Calculated properties

HISS run on Si vacancy near the interface of SiO2 on the polar faces of 4H-SiC (model 4), site bound to 4 C in 4H-SiC, 1.3 Å from interface 2, where its (000-1) carbon face meets SiO2 (remark: one site in one model; one charge is only metastable; the defect moves or rebonds away from this site; the same calculation in HSE06 missed its lab check) finished: transition level above valence band of 4H-SiC (-1/-2) = 4.01 eV, transition level above valence band of 4H-SiC (-2/-3) = 4.27 eV